Calculated properties

1. tetragonal ordered Ta0.5Nb0.5PO5 in P4mm: PW91 energy of mixing from NbPO5 and TaPO5 in the P4/nmm structure 0.732 meV/atom